Calculated properties

| crystal | system | theory | remark | change in the supercell dipole moment along the outward surface normal from the pre-reaction surface to the TS [e Å] |
|---|---|---|---|---|
| α-cristobalite SiO2(101) with 4.9 single silanols per nm² | reaction O-Ga(NMe2)2* + NH3 → O-Ga(NH2)(NMe2)* + HNMe2 (co-reactant's ligand exchange; following O-H* + Ga(NMe2)3 → O-Ga(NMe2)2* + HNMe2; the grafted Ga is bonded to one O and one OH of the surface), 1.63 nm² cell | r2SCAN+rVV10 | the saddle covers only a later part of the step | 0.39 |